Task: estimate the HSE06 hybrid DFT result for Al₅P₃As₂ in I-4m2, tetragonal.
Answer: calculated Eg (direct) 2.354 eV

Task: estimate the GW (G0W0@PBE) result for Al₃Ga₂ScN₆ in Cm, monoclinic.
Answer: calculated Eg (direct) 4.434 eV

Q: What does HSE06@PBE give for Ge₃Si₃N₈ in R-3m, rhombohedral (+2.4% axial strain in the [0001] direction)?
A: The calculated Eg (direct) is 3.686 eV.

Task: estimate the rSCAN result for Zr₂SrBaO₆ in P4/mmm, tetragonal.
Answer: calculated Eg (direct) 4.077 eV